With LAK on r2SCAN geometries, we obtain for an O atom (bonded to 3 In and 1 Zn; 2.74 Å from the defect) at an O vacancy holding one H (charge -1; as H on metal; the missing O was bonded to 3 In; nearest metals In at 2.0 Å, In at 2.0 Å, In at 2.2 Å, In at 3.3 Å and In at 3.8 Å) in amorphous InZnO_x (In/Zn = 2/1) (remark: such values missed their lab check; a learned potential made the glass; the structure isn't a minimum in HSE06; it may ionize in a larger cell; metals trap two of the electrons, and in HSE06 such forms are almost never as stable as charge +1; includes a lasting rearrangement of the glass) a quadrupole coupling C_Q of ¹⁷O of 2.68 MHz.